Calculated properties

Q: What does DFT (PBE) give for K2S3O10 [No. 5]?
A: The mass density is 2.07 g/cm3 and the cohesive energy per atom is 4.30 eV atom⁻¹.

Task: estimate the r2SCAN+U+rVV10 result for LiAg2TiCl6 [No. 12].
Answer: mass density 3.65 g/cm3 and signed distance to the hull of all other phases (positive above) 33 meV atom⁻¹

Task: estimate the DFT (PBE) result for titanium(II) fluoride [No. 225].
Answer: mass density 4.08 g/cm3, signed distance to the hull of all other phases (positive above) 266 meV atom⁻¹ and cohesive energy per atom 5.24 eV atom⁻¹
Experimentally, TiF2 (phase not stated) has a density of 3.79 g/cm³ (powder, 298 K).

Q: What does DFT (r2SCAN) give for ThAu2Ge2 [I4/mmm]?
A: The mass density is 12.54 g/cm3, the cohesive energy per atom is 4.58 eV atom⁻¹ and the density of states at the Fermi level is 0.31 per eV per atom.

Task: estimate the r2SCAN+U result for K4Co3FeO8 [No. 1].
Answer: mass density 3.49 g/cm3 and signed distance to the hull of all other phases (positive above) 26 meV atom⁻¹

Task: estimate the DFT (r2SCAN) result for perovskite-type RbNbO3 [Amm2].
Answer: mass density 5.45 g/cm3, signed distance to the hull of all other phases (positive above) 28 meV atom⁻¹ and cohesive energy per atom 5.84 eV atom⁻¹

Q: What does DFT (r2SCAN) give for Sr2CaAs4 [Fdd2]?
A: The mass density is 4.44 g/cm3, the signed distance to the hull of all other phases (positive above) is 15 meV atom⁻¹ and the cohesive energy per atom is 3.58 eV atom⁻¹.

Task: estimate the r2SCAN+U result for Y2Mn2O5 [No. 12].
Answer: mass density 4.96 g/cm3 and signed distance to the hull of all other phases (positive above) 97 meV atom⁻¹

Q: What does DFT (r2SCAN) give for InSnI3 [R3c]?
A: The mass density is 4.47 g/cm3, the signed distance to the hull of all other phases (positive above) is 37 meV atom⁻¹ and the cohesive energy per atom is 2.39 eV atom⁻¹.

Q: What does DFT (PBE) give for Pd7Ga3 [No. 12]?
A: The mass density is 10.50 g/cm3, the signed distance to the hull of all other phases (positive above) is 1 meV atom⁻¹, the cohesive energy per atom is 3.96 eV atom⁻¹ and the density of states at the Fermi level is 0.31 per eV per atom.

Task: estimate the DFT (r2SCAN) result for AgCoF5 [No. 15].
Answer: mass density 4.53 g/cm3, signed distance to the hull of all other phases (positive above) 0 meV atom⁻¹ and cohesive energy per atom 3.52 eV atom⁻¹

Task: estimate the r2SCAN+rVV10 result for Y3AsTe2Cl2 [Cmmm].
Answer: mass density 4.69 g/cm3 and cohesive energy per atom 4.98 eV atom⁻¹

Task: estimate the r2SCAN+U result for Sr3TiTcO7 [No. 107].
Answer: mass density 5.49 g/cm3 and signed distance to the hull of all other phases (positive above) -2 meV atom⁻¹

Task: estimate the DFT (r2SCAN) result for HfPtGa [No. 194] (without spin polarization).
Answer: mass density 14.58 g/cm3, cohesive energy per atom 5.89 eV atom⁻¹ and density of states at the Fermi level 0.55 per eV per atom

Task: estimate the rev-vdW-DF2 result for vacancy-ordered double perovskite cesium palladium(IV) bromide [No. 225].
Answer: mass density 4.77 g/cm3

Task: estimate the r2SCAN+rVV10 result for Cr2TiO6 [No. 4].
Answer: mass density 4.65 g/cm3, signed distance to the hull of all other phases (positive above) 95 meV atom⁻¹, cohesive energy per atom 5.81 eV atom⁻¹ and density of states at the Fermi level 0.20 per eV per atom

Task: estimate the DFT (r2SCAN) result for TaVN3 [Cmcm].
Answer: mass density 9.64 g/cm3, signed distance to the hull of all other phases (positive above) 139 meV atom⁻¹, cohesive energy per atom 6.48 eV atom⁻¹ and density of states at the Fermi level 0.22 per eV per atom

Task: estimate the DFT (r2SCAN) result for ThFe2Si2 [Fmmm] (no spin).
Answer: mass density 8.43 g/cm3, cohesive energy per atom 5.17 eV atom⁻¹ and density of states at the Fermi level 1.081 per eV per atom

Task: estimate the r2SCAN+rVV10 result for zinc-blende AlAs [F-43m].
Answer: mass density 3.72 g/cm3, signed distance to the hull of all other phases (positive above) -608 meV atom⁻¹ and cohesive energy per atom 4.01 eV atom⁻¹
Experiment gives it a density of 3.79 g/cm³ (298 K) and a cohesive energy of 3.78 eV per atom.

Task: estimate the DFT (r2SCAN) result for FeNiBe2 [No. 123].
Answer: mass density 6.05 g/cm3, signed distance to the hull of all other phases (positive above) 42 meV atom⁻¹, cohesive energy per atom 4.51 eV atom⁻¹ and density of states at the Fermi level 0.36 per eV per atom

Q: What does DFT (PBE) give for La2SI2 [No. 164]?
A: The mass density is 4.99 g/cm3, the signed distance to the hull of all other phases (positive above) is -61 meV atom⁻¹, the cohesive energy per atom is 4.62 eV atom⁻¹ and the density of states at the Fermi level is 0.31 per eV per atom.

Task: estimate the DFT (r2SCAN) result for UNiSi [Pnma].
Answer: mass density 11.60 g/cm3, signed distance to the hull of all other phases (positive above) 40 meV atom⁻¹, cohesive energy per atom 5.47 eV atom⁻¹ and density of states at the Fermi level 0.92 per eV per atom

Task: estimate the r2SCAN+U result for AgNiO2 [C2/m].
Answer: mass density 7.19 g/cm3, signed distance to the hull of all other phases (positive above) -30 meV atom⁻¹ and density of states at the Fermi level 0.24 per eV per atom

Q: What does DFT (PBE) give for Sr3BiI3 [No. 221]?
A: The mass density is 4.59 g/cm3, the signed distance to the hull of all other phases (positive above) is -34 meV atom⁻¹ and the cohesive energy per atom is 3.08 eV atom⁻¹.